DFT results

Ca2YIn (P4mm, tetragonal) by r2SCAN meta-GGA -> magnetization M 0.0 μB/atom